Calculated properties

Calculations on MgBePN3 in Cm with sX-LDA yield a calculated band gap of 4.98 eV.